Calculated properties

Crystal; Symmetry; System; measured; Functional; Remark; Surface energy γ [J/m^2]
L21 VMn2Al(110) surface; -; thickness t = 6.1 Å; -; r²SCAN; doubtful: it includes the strain energy of another functional's geometry; 2.04
triclinic Na2LiNi3O6(001) surface; P-1, #2; thickness t = 12.4 Å; -; GGA-PBE; doubtful: it includes the strain energy of another functional's geometry; 0.48
orthorhombic PtNiSi2(100) surface; Pmn21, #31; thickness t = 5.2 Å; -; DFT-LDA; doubtful: it includes the strain energy of another functional's geometry; 1.92
orthorhombic AgInBi(010) surface; Imm2, #44; thickness t = 8.4 Å; -; GGA-PBEsol; -; 0.30
2H-CuAlO2; P63/mmc; (11-20) surface, 4.3 Å film; -; rigid-ion Morse (force field); -; 1.57
MgSiO3; R3c; (11-20) surface, 4.8 Å film; -; PBEsol+D3(BJ); doubtful: it includes the strain energy of another functional's geometry; 1.85
orthorhombic ordered W0.75Mo0.25(010) surface; Cmmm, #65; thickness t = 9.0 Å; -; MACE-MPA-0 (machine-learned potential); -; 3.17
wurtzite AlAs; P63mc; (11-20) surface, 4.0 Å film; -; GGA-PBEsol; -; 0.66
cubic Co2ZnGe(110) surface; Fm-3m, #225; thickness t = 4.0 Å; -; GGA-PBE; doubtful: it includes the strain energy of another functional's geometry; 1.33
CuAl2-type Ta2Ni(101) surface; -; thickness t = 7.5 Å; -; EAM (force field); -; 2.28
WGeSi; I4mm; (100) surface, 6.6 Å film; -; DFT-LDA; doubtful: it includes the strain energy of another functional's geometry; 2.74
tetragonal Na2FeCdAs2(001) surface; P-4m2, #115; thickness t = 14.4 Å; -; SevenNet-0 (machine-learned potential); -; 0.15
NaBiS2; R-3m; (11-20) surface, 16.3 Å film; -; PET-OMAD-S (machine-learned potential); -; 0.51
CrMnTe2; P-3m1; (10-10) surface, 10.6 Å film; -; GGA-PBEsol; -; 0.61
γ-AlH3(010) surface; -; thickness t = 7.4 Å; -; DFT-LDA; doubtful: it includes the strain energy of another functional's geometry; 0.40
monoclinic Ag2Te(010) surface; -; thickness t = 4.5 Å; -; PET-MAD-S 1.6 (machine-learned potential); -; 0.28
hexagonal ScNbInC(10-10) surface; P63mc, #186; thickness t = 11.3 Å; -; SevenNet-0 (machine-learned potential); -; 1.65
tetragonal IrPtO4(100) surface; P-421m, #113; thickness t = 4.6 Å; -; DFT-LDA; doubtful: it includes the strain energy of another functional's geometry; 2.17
rhombohedral PtPd2Bi3(11-20) surface; R-3c, #167; thickness t = 7.4 Å; -; GGA-PBE; doubtful: it includes the strain energy of another functional's geometry; 0.69
periclase (MgO); -; (001) face, thickness t = 8.4 Å; surface energy = 1.15 J/m² (rock-salt, (001) face); MACE-MPA-0 (machine-learned potential); -; 0.74
orthorhombic InGaAlP3(010) surface; Imm2, #44; thickness t = 5.9 Å; -; BLYP+D3; doubtful: it includes the strain energy of another functional's geometry; 1.00
rhombohedral SbAs(11-20) surface; R3m, #160; thickness t = 10.1 Å; -; r²SCAN; -; 0.52
tetragonal CoNiSi4(100) surface; P4/nmm, #129; thickness t = 7.5 Å; -; GGA-PBEsol; -; 1.75
monoclinic NaN3(100) surface; -; thickness t = 8.9 Å; -; GGA-PBEsol; -; 0.15
rhombohedral Nb2CN(10-10) surface; R-3m, #166; thickness t = 3.6 Å; -; GGA-PBE; doubtful: it includes the strain energy of another functional's geometry; 2.33
monoclinic In2Ga2P3Bi(010) surface; Cm, #8; thickness t = 4.1 Å; -; DFT-LDA; doubtful: it includes the strain energy of another functional's geometry; 0.52
Ta2MoCo9; R-3m; (0001) surface, 18.4 Å film; -; EAM (force field); -; 2.19
NaCl-type YSb(110) surface; -; thickness t = 10.8 Å; -; GGA-PBEsol; -; 1.19
MnP-type PtGe(100) surface; Pnma, #62; thickness t = 8.6 Å; -; PET-OMAD-S (machine-learned potential); -; 1.50
rock-salt TaC(110) surface; -; thickness t = 11.0 Å; TaC (phase not stated): mean surface energy = 1.29 J/m² (1373 K); r²SCAN; -; 3.45
β-TaNO(001) surface; -; thickness t = 7.6 Å; -; SevenNet-l3i5 (machine-learned potential); -; 1.36
rhombohedral In2S3(0001) surface; R-3c, #167; thickness t = 11.9 Å; -; GGA-PBE; -; 0.13